{"formula": "α-cristobalite SiO₂(101) slab with single (Q3) silanols at a coverage of 4.9 nm⁻²", "case": "surface O atom (bonded to H and Si, and to Hf of the adsorbate; 0.2 Å above the adsorbate-free surface's top heavy atom) beside intact adsorbed HfCl4, coverage 0.61 per nm²", "xc": "PBEsol ΔSCF on r²SCAN+rVV10 geometries", "remark": "its lab check passed, but had no case like this", "O 1s BE (vs. E_vac of the adsorbate-free surface, one-point calibration to experiment) [eV]": 539.85, "O 1s binding energy shift relative to the substrate peak [eV]": 1.91}
{"formula": "gaseous SBr", "case": "name: sulfur monobromide", "xc": "ωB97M-V//ωB97X-D3(BJ)", "ΔE for cation relaxation from the neutral equilibrium structure [eV]": -0.11, "anion relaxation energy (E_relaxed − E_neutral geometry) [eV]": -0.13}
{"formula": "Li₂CdGe", "sg": "Fm3̄m", "case": "r2SCAN structure", "xc": "HSE06", "remark": "the lattice has imaginary phonons at 295 K in one or more functionals", "vF (Fermi-surface average) [×10⁵ m/s]": 10.7}
{"formula": "Br-transfer step from adsorbed MoO₂Br to the Mo(321) surface, MoO₂Br* → MoO₂* + Br*", "xc": "optB88-vdW//rev-vdW-DF2", "remark": "this method puts whole depositions too far uphill", "ΔE_rxn (species adsorbed separately) [eV]": -0.84}
{"formula": "O_N in the TaN(001)/a-HfO₂/TaN(001) stack with 4.8 excess O per nm²", "case": "4.4 Å inside the electrode from interface 1, at a site bonded to 6 Ta, 8.0×10¹³ per cm²", "xc": "PBEsol", "remark": "one site in one model", "net atomic charge of O from Bader analysis [e]": -1.37}
{"formula": "free-standing HfO₂ slab (parent phase: polar orthorhombic Pca21, orientation: (101), cation layers: 8)", "case": "polar axis c, with 4 H2O taken up on each face and 1 × (H⁺ taken off on the positive face and H⁺ added on the negative face) per 36 Å² cell", "xc": "r²SCAN+rVV10", "remark": "not checked against measurements", "tensile (+) or compressive (−) surface stress along the cell's 5.01 Å axis [N/m]": 0.27, "surface stress f⊥ (perpendicular to the 5.01 Å cell edge, positive for tension) [N/m]": 0.07, "unsigned shear surface stress along the cell's 5.01 Å side [N/m]": 0.51}
{"formula": "Nb3Cl7", "sg": "Cmce", "xc": "optB88-vdW//rev-vdW-DF2", "remark": "not checked against measurements", "harmonic-phonon reaction enthalpy for formation from solid Nb and Cl₂ gas (298 K, 1 bar) [eV atom⁻¹]": -1.506}
{"formula": "clean Si(001)-2×1", "case": "reaction GeH4(g) → GeH3* + H* (dissociative adsorption; GeH3 goes to the Ge atom and H to the Si atom) at neighbouring atoms of two dimers in one row (bare Si and bare Ge), 2.36 nm² cell", "xc": "rev-vdW-DF2//r²SCAN+rVV10", "remark": "not checked against measurements; a state with two lone dangling bonds may have a lower, spin-polarized form", "reaction energy from separated reactants to product [eV]": -1.49}
{"formula": "clean (101̄0) surface of GaN", "case": "C atom (in C2H5O; bonded to 2 H, O and C) of reacted EtOH (split into C2H5O (on Ga) and H (on N)), coverage 1.01 per nm²", "xc": "HSE06 ΔSCF on r²SCAN+rVV10 geometries", "remark": "not checked against measurements; other products may be lower", "core-level C 1s binding-energy shift (relative to C bonded to 2 H, O and C in gaseous EtOH) [eV]": -1.85}
{"formula": "indium gallium zinc oxide", "sg": "P2/m", "case": "Hf(In)-Oᵢ complex, Ga and Zn ordered in rows, charge 0, spin 1/2, on the In site with 6 O at a mean 2.19 Å, about Cs symmetry, nucleus: Ga with 5 O at 1.87 to 2.16 Å, 4.45 Å from the atom with the most spin, mean of 2 alike", "xc": "PBEsol on HSE06 geometries", "remark": "this charge is never the stable one", "⁶⁹Ga quadrupolar coupling constant CQ [MHz]": 9.24, "spin-up minus spin-down electron count in the atom's Voronoi cell [electrons]": 0.000}
{"formula": "hydroxylated monoclinic ZrO2(-111), with 4.5 bridging OH per nm²", "case": "reaction Hf(MeCp)2Me2 → Hf(MeCp)2Me* + Me* (Hf(MeCp)2Me2 = dimethylbis(methylcyclopentadienyl)hafnium), 1.33 nm² cell, gas at 10 Pa", "xc": "transition-state theory on r²SCAN+rVV10", "remark": "this method missed its lab check on sticking probabilities; the product can fall back, so it assumes a further step that takes 1 s; with estimated vibrations", "log10(net TOF / s⁻¹) at 150 °C, without competing reactions": 0.3, "log10(net TOF / s⁻¹) at 250 °C, without competing reactions": -2.6, "log10(net TOF / s⁻¹) at 350 °C, without competing reactions": -4.6, "log10(net TOF / s⁻¹) at 450 °C, without competing reactions": -6.0}
{"formula": "corundum-type gallia", "case": "H(O), charge +1, no free-carrier scattering, 1e20 defects/cm³, averaged over directions", "xc": "PBEsol (partly with r²SCAN force constants) + T-matrix and Boltzmann transport", "remark": "the same calculation in r2SCAN missed its lab check on dopants that give free carriers; the defect's scattering is probably a little low", "phonon thermal conductivity at room temperature with mean free paths limited to 20 nm by boundary scattering [W m⁻¹ K⁻¹]": 5.44, "phonon thermal conductivity at room temperature with mean free paths limited to 100 nm by boundary scattering [W m⁻¹ K⁻¹]": 8.25, "phonon thermal conductivity at room temperature with mean free paths limited to 1000 nm by boundary scattering [W m⁻¹ K⁻¹]": 12.0}
{"formula": "hydroxylated α-Al₂O₃(0001) surface with 15.3 bridging OH groups per nm²", "case": "C atom (in C2H5Zn; bonded to 2 H, C and Zn) of the adsorbed product of the step O-H* + ZnEt2 → O-ZnEt* + C2H6, coverage 0.73 per nm²", "xc": "r²SCAN on r²SCAN+rVV10 geometries", "remark": "the product may have lower forms", "Bader atomic charge q(C) in the electronic ground state [e]": -0.25, "Bader charge of C with the core hole (hole charge included) [e]": -1.10, "number of electrons gained by the adsorbate on core-hole formation from Bader analysis, which overestimates the charge transfer": 0.16}
{"formula": "initially unpassivated copper (111) surface with chlorine adsorbed to an areal density of 13.7 atoms/nm²", "case": "removal of one surface atom as CuCl2(g), 0.66 nm² cell", "xc": "RPBE//r²SCAN+rVV10", "remark": "not checked against measurements; a rebuilt layer, which a real surface needn't reach; an upper bound", "removal energy at the easiest site found, with any ligands taken from the surface [eV]": 0.99}
{"formula": "wurtzite GaN with Dy on 33.3% of the cation sites", "case": "stress-free, one quasi-random Ga32Dy16N48 cell, uniform polarization reversal through the layered hexagonal structure", "xc": "LDA", "remark": "the same calculation in r2SCAN+rVV10 missed its lab check; real films switch at far lower fields", "Ec (intrinsic, max. path slope, forward) [MV/cm]": 22.4, "intrinsic coercive field from the maximum slope of the switching path, backward [MV/cm]": 22.8}
{"formula": "step from cyclo[C(C(CH)(CH₃))CHCHC(CH₃)(O)CHCH]* and O* (initial state) to cyclo[C(C(CH)(CH₃))CCHC(CH₃)(O)CHCH]* and OH* (final state) on the Ru(101̄1) facet", "xc": "harmonic transition-state theory on rev-vdW-DF2", "remark": "this method missed its lab check on barriers", "log10 k_fwd (s⁻¹ per site, unit coverages) at 200 °C": -2.0, "log10 k_fwd (s⁻¹ per site, unit coverages) at 300 °C": 0.6, "log10 k_fwd (s⁻¹ per site, unit coverages) at 400 °C": 2.4, "log10 of the reverse rate constant in s⁻¹ at 300 °C, per site at unit coverages": 1.4}
{"formula": "otherwise Cl-saturated Si(001)(2×1)", "case": "reaction PH3(g) → PH2* + H* (dissociative adsorption) at the two atoms of one dimer (bare Si and bare Si), 2.36 nm² cell", "xc": "transition-state theory on HSE06-D3(BJ)//r²SCAN+rVV10 with a ωB97M-V cluster correction", "remark": "r2SCAN+rVV10 missed its lab check on barriers", "log10(rate/s⁻¹) per free site from the gas at 1 Torr, 600 °C": 4.7, "log10(rate/s⁻¹) per free site from the gas at 1 Torr, 800 °C": 4.3, "log10(rate/s⁻¹) per free site from the gas at 1 Torr, 1000 °C": 4.0, "log10 of the surface reaction rate constant in s⁻¹, starting from the adsorbed state, at 400 °C": 5.7, "log10 of the surface reaction rate constant in s⁻¹, starting from the adsorbed state, at 600 °C": 7.3, "log10 of the surface reaction rate constant in s⁻¹, starting from the adsorbed state, at 800 °C": 8.3}
{"formula": "oxygen interstitial (O_i) in amorphous In-Ga oxide with In:Ga = 3:1", "case": "at a site where it rests at charge 0 as a peroxide ion, with O bonded to In at 2.16 Å, In at 2.25 Å, In at 2.45 Å, and O bonded to Ga at 2.01 Å, In at 2.10 Å, Fermi level at the conduction band minimum, against ½O2", "xc": "r²SCAN", "remark": "a learned potential made the glass; not checked against measurements, and a related check on crystals missed; one site in one model", "E^f (q = 0) [eV]": 0.52, "E^f (q = -2) [eV]": -0.25}
{"formula": "gas-phase dissociative electron attachment e⁻ + AsMe2 → AsMe + CH3⁻", "xc": "CCSD(T)//ωB97X-D3(BJ)", "remark": "not checked against measurements", "thermochemical threshold at 0 K [eV]": 2.43}
{"formula": "reaction Ti(N(CH3)2)(Cp)* → Ti(N(CH3)2)* + (Cp)* on Si-terminated C49-TiSi2(021) (axes a < c < b)", "xc": "harmonic transition-state theory on optB88-vdW//rev-vdW-DF2", "remark": "the same calculation in rev-vdW-DF2 missed its lab check on barriers", "log10 kf(200 °C) in s⁻¹": -0.2, "log10 kf(300 °C) in s⁻¹": 2.4, "log10 kf(400 °C) in s⁻¹": 4.2, "log10 of the reverse rate constant in s⁻¹ at 300 °C, per site at unit coverages": 7.4}
{"formula": "SiCH₃ + H → CH₄ + Si (all species adsorbed on Si-terminated IrSi(011), cell axes b < a < c)", "xc": "harmonic transition-state theory on RPBE//rev-vdW-DF2", "log10 k_fwd (s⁻¹ per site, unit coverages) at 200 °C": -7.7, "log10 k_fwd (s⁻¹ per site, unit coverages) at 300 °C": -4.2, "log10 k_fwd (s⁻¹ per site, unit coverages) at 400 °C": -1.7, "log10 of the reverse rate constant in s⁻¹ at 300 °C, per site at unit coverages": -4.1}
{"formula": "amorphous Si₃N₄ with 4.3×10¹⁴ cm⁻² NH₂ and 4.3×10¹⁴ cm⁻² NH", "case": "reaction Ru(tmm)(CO)3 → Ru(tmm)(CO)2* + CO (Ru(tmm)(CO)3 = tricarbonyl(trimethylenemethane)ruthenium) at a full inhibitor layer of HCOOH (bound by HCOOH + NH2* → CHO2* + NH3; 4.3 per nm²), less one molecule per cell,, 1.16 nm² cell, gas at 10 Pa", "xc": "transition-state theory on rev-vdW-DF2//r²SCAN+rVV10", "remark": "not checked against measurements; an unconfirmed saddle; its edge-sharing tetrahedra may be unusually reactive; one patch of a glass that a learned potential made; the slab has a lower form; with estimated vibrations", "log10 of the forward rate constant from the adsorbed state (s⁻¹) at 250 °C": -2.1}
{"formula": "pristine MgO(100) after adsorption of 0.7 HCl/nm²", "case": "1.41 nm² cell", "xc": "r²SCAN+rVV10", "mean Bader charge before modification of surface Mg bonded to 1 Cl of the added atoms [e]": 1.74, "post-modification mean Bader charge of surface Mg bound to 1 added Cl [e]": 1.75, "average initial length of the Mg–O back bonds left unbroken by the modification, for surface Mg atoms that bond to 1 added Cl [Å]": 2.094, "average length of the unbroken Mg–O back bonds after surface modification, for surface Mg atoms with 1 added Cl attached [Å]": 2.171}
{"formula": "[11̄0] STGB Σ99(771) of fcc-Ag", "xc": "r²SCAN", "remark": "not checked against measurements; a lower structure may exist; may depend on the cell's size", "work of separation relative to the crystal's relaxed free surfaces [J/m²]": 1.79}
{"formula": "[Ga(C₄H₄O₅)(H₂O)₃]+ in aqueous media", "case": "octahedral, singlet, ligand bound by 1 alcohol OH and 2 carboxyl O, protonated at coordinated alcohol O; ligand, in any protonation state: L-malate", "xc": "ωB97M-V/SMD//B3LYP-D4 with no outer waters", "IAO charge on Ga [e]": 1.36, "intrinsic atomic orbital charge on the L-malate ligand [e]": -1.10, "IAO group charge averaged over the water ligands [e]": 0.25, "maximum hydrogen IAO charge [e]": 0.456}
{"formula": "H interstitial near the nitrided SiO₂/4H-SiC interface on the polar (0001) and (000-1) faces", "case": "1.1 Å into the amorphous SiO2 from interface 1, the Si face, (0001), of 4H-SiC against nitrided SiO2, bonded to 1 C at charge +2, bonded to 1 Si at charge -1", "xc": "HSE06", "remark": "one site in one model; this method missed its lab check", "isotropic C1̄3 hyperfine coupling of the atom with the largest spin density, charge state +2 [MHz]": 71.4}
{"formula": "indium zinc oxide (amorphous, 1 In per 3 Zn)", "case": "O atom (bonded to 1 In and 3 Zn at 1.96 to 2.18 Å), defect-free, quenched sample 1", "xc": "r²SCAN with semicore states", "remark": "such values missed their lab check; a learned potential made the glass; the sign means little, as η is near 1", "C_Q (e²qQ/h) of ¹⁷O [MHz]": 1.60}
{"formula": "Co(CO)₃(NO)* on CoSi₂(111) (Si-terminated) with 2.7 O per nm² pre-adsorbed", "case": "1.12 nm² cell", "xc": "rev-vdW-DF2", "remark": "the surface itself rearranges", "maximum Co–C bond distance in the adsorbate [Å]": 1.80, "C–O bond length in the adsorbate [Å]": 1.15, "Co–N bond length in the adsorbate [Å]": 1.66, "N–O bond length in the adsorbate [Å]": 1.16}
{"formula": "gaseous SeH(OiPr)", "case": "name: hydrido(isopropoxo)selenium", "xc": "B2GP-PLYP-D3(BJ)//ωB97X-D3(BJ)", "remark": "not checked against measurements; the ion is at best metastable", "AIE [eV]": 8.32}
{"formula": "reaction RhCp(CO)2* + O* → Rh(cyclo[CCHCHCHCH])(CO)2* + OH* on Rh(111)", "xc": "r²SCAN+rVV10//rev-vdW-DF2", "remark": "this method puts whole depositions too far uphill; a ligand is bound by another atom than usual; the slab's lower magnetic state isn't used", "ΔE_rxn (species adsorbed separately) [eV]": -0.84}
{"formula": "amorphous In-Ga-Zn-O (In:Ga:Zn = 2:2:1)", "case": "Ga atom (bonded to 4 O at 1.84 to 1.87 Å) (the higher in coupling of 2 such), defect-free, quenched sample 8", "xc": "r²SCAN", "remark": "such values missed their lab check; a learned potential made the glass; the sign means little, as η is near 1", "⁷¹Ga quadrupole coupling constant (C_Q) [MHz]": 12.2, "EFG asymmetry parameter η": 0.97}
{"formula": "Ce-alloyed anatase TiO₂ with 4 Ce on the Ti sublattice per 8 formula units", "case": "one quasi-random cell, stress-free, space group P21", "xc": "PBEsol", "remark": "not checked against measurements; the anatase cell is probably only metastable; the anatase cell is partly reconstructed", "softest optical mode frequency at Γ (24 atoms per cell, LO-TO splitting not included) [1/cm]": 39, "ω_max(Γ) (optical modes, 24-atom cell, no LO-TO splitting) [1/cm]": 825}